Computed values

Crystal  System  Method  Remark  C_Q(¹⁷O) [MHz]
low-density amorphous structure of InGaZnO<sub>4</sub> at 5.24 grams per cubic centimetre  O atom (bonded to 2 Ga and 1 Zn; 3.67 Å from the defect) at interstitial H (charge -1; as H on metal; nearest metals In at 1.7 Å, Ga at 2.7 Å, Zn at 3.0 Å, Zn at 3.3 Å and Ga at 3.5 Å)  HSE06 on r2SCAN geometries  such values missed their lab check; a learned potential made the glass; usually not the lowest form at this charge  5.03